Formula  System  Theory  Remark  Ideal coercive field from the steepest point of the switching energy profile, forward [MV/cm]  Intrinsic coercive field from the maximum slope of the switching path, backward [MV/cm]
wurtzite Al0.67Sc0.33N with In on 16.7% of the cation sites  stress-free, one quasi-random Al24Sc16In8N48 cell, uniform polarization reversal through the layered hexagonal structure  DFT (LDA)  the same calculation in r2SCAN+rVV10 missed its lab check; real films switch at far lower fields  12.0  12.4
wurtzite AlN containing 4.17 at.% boron relative to total cations  (0001) film at +2% biaxial strain, one quasi-random Al46B2N48 cell, uniform polarization reversal through the layered hexagonal structure  DFT-r2SCAN  the same calculation in r2SCAN+rVV10 missed its lab check; real films switch at far lower fields  30.6  30.6
Gd–Ga co-doped polar o-phase Hf0.5Zr0.5O2 (Pca2_1) with Gd on 3.12% and Ga on 3.12% of cation sites, compensated by vacancies on 1.56% of O sites  stress-free, one quasi-random Hf15Zr15GdGaO63 cell, uniform polarization reversal with oxygen crossing the cation planes, through Pbcm  DFT-r2SCAN  the same calculation in r2SCAN+rVV10 missed its lab check; real films switch at far lower fields  15.6  15.3
noncentrosymmetric orthorhombic Pca2₁ polymorph of HfO2  stress-free, uniform polarization reversal with oxygen crossing the cation planes, through Pbcm  DFT-r2SCAN  the same calculation in r2SCAN+rVV10 missed its lab check; real films switch at far lower fields  18.4  18.4
wurtzite GaN containing 16.7 at.% boron relative to total cations  (0001) film at +2% biaxial strain, one quasi-random Ga40B8N48 cell, uniform polarization reversal through the layered hexagonal structure  DFT-r2SCAN  the same calculation in r2SCAN+rVV10 missed its lab check; real films switch at far lower fields  35.7  34.4
wurtzite Al0.67Sc0.33N with Be on 12.5% of the cation sites and compensating vacancies on 4.17% of the N sites  stress-free, one quasi-random Al26Sc16Be6N46 cell, uniform polarization reversal through the layered hexagonal structure  r2SCAN+rVV10  this method missed its lab check; real films switch at far lower fields  13.6  13.0
polar orthorhombic (Pca21) ZrO2 with Ba on 6.25% of the cation sites and compensating vacancies on 3.12% of the O sites  stress-free, one quasi-random Zr30Ba2O62 cell, uniform polarization reversal with oxygen crossing the cation planes, through Pbcm  r2SCAN+rVV10  this method missed its lab check; real films switch at far lower fields  14.5  14.4
Y–Ge co-doped polar o-phase ZrO2 (Pca2_1) with Y on 6.25% and Ge on 3.12% of cation sites, compensated by vacancies on 1.56% of O sites  stress-free, one quasi-random Zr29Y2GeO63 cell, uniform polarization reversal with the polar and spacer layers swapping roles  DFT (LDA)  the same calculation in r2SCAN+rVV10 missed its lab check; real films switch at far lower fields  12.3  8.8
Pca2₁ HfO2 with 9.38% Ni on cation sites, compensated by vacancies on 4.69% of O sites  stress-free, one quasi-random Hf29Ni3O61 cell, uniform polarization reversal with oxygen crossing the cation planes, through Pbcm  r2SCAN+rVV10  this method missed its lab check; real films switch at far lower fields  23.2  11.7
Pca2₁ Hf0.5Zr0.5O2 with 12.5% Bi on cation sites, compensated by vacancies on 3.12% of O sites  stress-free, one quasi-random Hf14Zr14Bi4O62 cell, uniform polarization reversal with oxygen crossing the cation planes, through Pbcm  DFT (LDA)  the same calculation in r2SCAN+rVV10 missed its lab check; real films switch at far lower fields  16.8  14.8
Pca2₁ HfO2 with 3.12% Ca on cation sites, compensated by vacancies on 1.56% of O sites  (111) film at -3% biaxial strain, one quasi-random Hf31CaO63 cell, uniform polarization reversal with the polar and spacer layers swapping roles  DFT-PBEsol  the same calculation in r2SCAN+rVV10 missed its lab check; real films switch at far lower fields  16.3  7.5
Pca2₁ Hf0.5Zr0.5O2 with 3.12% Mg on cation sites, compensated by vacancies on 1.56% of O sites  (111) film at +2% biaxial strain, one quasi-random Zr16Hf15MgO63 cell, uniform polarization reversal through the tetragonal structure  DFT-PBEsol  the same calculation in r2SCAN+rVV10 missed its lab check; real films switch at far lower fields  9.1  5.5